* TlSrHoCl6 (P-31c): r²SCAN+rVV10 electron effective mass for density of states calculations 3.3 m_0, effective density of states for electrons at room temperature 1.5e+20 cm^-3, energy separation to the next conduction band 0.05 eV, hole effective mass m_h* 0.95 m_0, hole DOS effective mass 0.91 m_0, effective valence band density of states (300 K) 2.2e+19 cm^-3
* AgBi6O4(PO4)4 (P-1): r2SCAN meta-GGA electron effective mass for density of states calculations 6.2 m_0, effective density of states for electrons at room temperature 3.9e+20 cm^-3, energy of the next same-spin conduction band above the lowest conduction band 3.08 eV, absolute energy difference between the majority- and minority-spin conduction band edges 3.12 eV, hole effective mass m_h* 9.8 m_0, hole DOS effective mass 4.2 m_0
* La4Mn5Si4O22 (C2/m): r²SCAN+U electron effective mass for density of states calculations 6.9 m_0, effective density of states for electrons at room temperature 4.5e+20 cm^-3, energy of the next same-spin conduction band above the lowest conduction band 0.10 eV, hole effective mass m_h* 12 m_0, hole DOS effective mass 7.0 m_0, effective valence band density of states (300 K) 4.6e+20 cm^-3
* C12H17ClFNO (#4): r²SCAN+rVV10 electron effective mass for density of states calculations 6.7 m_0, effective density of states for electrons at room temperature 4.3e+20 cm^-3, energy separation to the next conduction band 0.40 eV, hole effective mass m_h* 26 m_0, hole DOS effective mass 13 m_0, effective valence band density of states (300 K) 1.2e+21 cm^-3
* Na2Ca3HfO6 (#12): r2SCAN meta-GGA electron effective mass for density of states calculations 0.95 m_0, effective density of states for electrons at room temperature 2.3e+19 cm^-3, energy separation to the next conduction band 0.80 eV, hole effective mass m_h* 2.2 m_0, hole DOS effective mass 2.3 m_0, effective valence band density of states (300 K) 8.7e+19 cm^-3
* LaInS2 (R3m): r²SCAN+rVV10 electron effective mass for density of states calculations 4.3 m_0, effective density of states for electrons at room temperature 2.2e+20 cm^-3, energy separation to the next conduction band 0.57 eV, hole effective mass m_h* 0.45 m_0, hole DOS effective mass 0.46 m_0, effective valence band density of states (300 K) 7.7e+18 cm^-3
* Fe2CrTi3(PO4)6 (#1): r²SCAN+U electron effective mass for density of states calculations 9.2 m_0, effective density of states for electrons at room temperature 7e+20 cm^-3, energy of the next same-spin conduction band above the lowest conduction band 0.11 eV, absolute energy difference between the majority- and minority-spin conduction band edges 0.17 eV, hole DOS effective mass 13 m_0, effective valence band density of states (300 K) 1.2e+21 cm^-3
* PbGe(PO4)2 (#15): r2SCAN meta-GGA electron effective mass for density of states calculations 0.57 m_0, effective density of states for electrons at room temperature 1.1e+19 cm^-3, energy separation to the next conduction band 0.40 eV, hole effective mass m_h* 2.3 m_0, hole DOS effective mass 2.4 m_0, effective valence band density of states (300 K) 9.1e+19 cm^-3
* Al(NO3)3·6H2O (#15): r²SCAN+rVV10 electron effective mass for density of states calculations 9.0 m_0, effective density of states for electrons at room temperature 6.7e+20 cm^-3, energy separation to the next conduction band 0.00 eV, hole DOS effective mass 22 m_0, effective valence band density of states (300 K) 2.6e+21 cm^-3, energy spacing of the two uppermost valence bands 0.00 eV
* Ca2HfS4 (Cmmm): r2SCAN meta-GGA electron effective mass for density of states calculations 0.81 m_0, effective density of states for electrons at room temperature 1.8e+19 cm^-3, energy separation to the next conduction band 0.47 eV, hole effective mass m_h* 0.70 m_0, hole DOS effective mass 0.88 m_0, effective valence band density of states (300 K) 2.1e+19 cm^-3
* K3MnCl5 (#140): r²SCAN+U+rVV10 electron effective mass for density of states calculations 16 m_0, effective density of states for electrons at room temperature 1.6e+21 cm^-3, energy of the next same-spin conduction band above the lowest conduction band 0.02 eV, hole effective mass m_h* 17 m_0, hole DOS effective mass 12 m_0, effective valence band density of states (300 K) 1.1e+21 cm^-3
* Er2H2I3Cl (#156): r²SCAN+rVV10 electron effective mass for density of states calculations 4.1 m_0, effective density of states for electrons at room temperature 2e+20 cm^-3, energy separation to the next conduction band 0.29 eV, hole effective mass m_h* 1.3 m_0, hole DOS effective mass 3.1 m_0, effective valence band density of states (300 K) 1.3e+20 cm^-3